Computed values

r2SCAN meta-GGA run on C15 ScAl2 [No. 227] finished: net magnetic moment μ = 0.0 μB/atom
r2SCAN meta-GGA run on TaRu5 [No. 189] finished: net magnetic moment μ = 0.0 μB/atom
r2SCAN+U run on MgCoF6 [No. 148] (remark: the magnetic order is undecided) finished: net magnetic moment μ = 0.0 μB/atom
r2SCAN+U run on Sr2YFe2AlO7 [No. 46] finished: net magnetic moment μ = 0.0 μB/atom
r2SCANh run on HgSn(BO3)2 [No. 148] finished: net magnetic moment μ = 0.0 μB/atom
HSE06 hybrid DFT run on Mg3CdO4 [No. 8] finished: net magnetic moment μ = 0.0 μB/atom
r2SCAN0 run on dysprosium titanate (Dy2Ti2O7) [No. 227] (remark: 4f moments left out) finished: net magnetic moment μ = 0.0 μB/atom
r2SCAN meta-GGA run on zirconium titanate (ZrTiO4) [No. 18] finished: net magnetic moment μ = 0.0 μB/atom
r2SCAN meta-GGA run on Ag6GeO4(SO4) [I41/amd] finished: net magnetic moment μ = 0.0 μB/atom
r2SCAN+rVV10 run on Bi5Nb3O15 [Pnc2] finished: net magnetic moment μ = 0.0 μB/atom
r2SCAN+rVV10 run on AgCuAl2Te4 [No. 82] finished: net magnetic moment μ = 0.0 μB/atom
vdW-DF3-opt2 run on Ta3Te2 [I4/mmm] finished: net magnetic moment μ = 0.0 μB/atom
r2SCAN meta-GGA run on TlHoTe4 [No. 125] (remark: 4f moments left out) finished: net magnetic moment μ = 0.0 μB/atom
r2SCAN meta-GGA run on LiSr3Tl [No. 63] (remark: the magnetic order is undecided) finished: net magnetic moment μ = 0.0 μB/atom
r2SCAN+rVV10 run on calcium metavanadate (CaV2O6) [No. 12] finished: net magnetic moment μ = 0.0 μB/atom
r2SCAN meta-GGA run on La5Zr3N8 [No. 166] finished: net magnetic moment μ = 0.0 μB/atom
r2SCAN meta-GGA run on Ti8Tl4CN3 [No. 164] (remark: the magnetic order is undecided) finished: net magnetic moment μ = 0.0 μB/atom
r2SCAN meta-GGA run on BaSbTe3 [No. 19] finished: net magnetic moment μ = 0.0 μB/atom
r2SCAN meta-GGA run on CuRuO4 [No. 30] finished: net magnetic moment μ = 0.0 μB/atom
r2SCAN meta-GGA run on Sc2InAl [No. 123] finished: net magnetic moment μ = 0.0 μB/atom
r2SCAN+rVV10 run on potassium dithionate (K2S2O6) [No. 150] finished: net magnetic moment μ = 0.0 μB/atom
r2SCAN meta-GGA run on Cu3Mn3Te8 [R-3m] finished: net magnetic moment μ = 0.7 μB/atom
r2SCANh run on In6WO12 [R-3] finished: net magnetic moment μ = 0.0 μB/atom
r2SCAN+rVV10 run on AgSbTe [No. 62] finished: net magnetic moment μ = 0.0 μB/atom
r2SCAN meta-GGA run on InHf4N3 [No. 194] finished: net magnetic moment μ = 0.0 μB/atom
r2SCAN+U run on MgRh2Ge2O8 [No. 44] finished: net magnetic moment μ = 0.0 μB/atom
HSE06 hybrid DFT run on Ti8O13 [No. 2] finished: net magnetic moment μ = 0.0 μB/atom
r2SCAN meta-GGA run on Ca2ScRuO6 [No. 14] finished: net magnetic moment μ = 0.0 μB/atom
r2SCAN+rVV10 run on Sc3Zn2Al [No. 65] finished: net magnetic moment μ = 0.0 μB/atom
GGA-PBEsol run on Pr2Zn7Al [P-4m2] (remark: 4f moments left out) finished: net magnetic moment μ = 0.0 μB/atom
HSE06 hybrid DFT run on ZnPo [F-43m] finished: net magnetic moment μ = 0.0 μB/atom
GGA-PBEsol run on NaBa2O [No. 67] finished: net magnetic moment μ = 0.0 μB/atom